Simulation summary

r²SCAN+D3(BJ) predicts that a 2D slab of HfSeTe (space group Cm, monoclinic) (layer count 2) has an EA of 4.85 eV. GGA-PBEsol predicts that Bi substituting for Sn (site 2 of 2) in SnSi$_{3}$ (space group P$\bar{4}$m2, tetragonal) (1 out of 6) has a calculated ε(lowest unoccupied) − ε(highest occupied) of 0.000 eV. DFT-LDA predicts that O substituting for N in Ti$_{4}$C$_{3}$N (space group Pm$\bar{3}$m, cubic) (1 out of 4) (remark: doubtful: it includes the strain energy of another functional's geometry) has a substitutional energy of -1.84 eV. r²SCAN+SOC predicts that Mg substituting for Zn in Y$_{4}$CuZn$_{2}$Ga (space group R$\bar{3}$m, rhombohedral) (1 out of 8) has a substitutional energy of 0.67 eV. r2SCAN meta-GGA gives neutral Au on the Ge site (4-fold site) in Ba$_{2}$Au$_{5}$Ge$_{3}$ (space group P$\bar{4}$m2, tetragonal) (supercell size: 30 atoms) a N(E) within ~0.4 eV of E$_{F}$ of 0.339 states/eV per atom. GGA-PBEsol gives a neutral W vacancy (next to 2 Ta and 6 W) in TaW8 (space group I4/mmm) (27-atom cell, Ta-rich) (remark: doubtful) an E$_{f}$ of 3.80 eV. DFT-LDA predicts that the neutral O vacancy (next to 1 Li and 1 Ta) in LiBa$_{3}$Ta$_{2}$O$_{9}$ (space group P$\bar{3}$m1, trigonal) (vs. pure elements, 30 atoms/cell) (remark: doubtful: it includes the strain energy of another functional's geometry) has an E$_{f}$ of 0.40 eV. GGA-PBEsol gives strontium orthogermanate (space group Fddd, orthorhombic) a calculated smallest direct gap of 3.610 eV.